Computed values

At the HSE06 level, Cl on O's site next to Sc on Zr's site in monoclinic ZrO2 in P21/c (charge -1, spin 1/2, on the O site with 3 Zr at a mean 2.09 Å, about C1 symmetry) shows a total net spin on chlorine atoms of 0.01 electrons, a total net spin on oxygen atoms of 0.28 electrons, a total net spin on scandium atoms of 0.00 electrons and a total net spin on zirconium atoms of 0.70 electrons.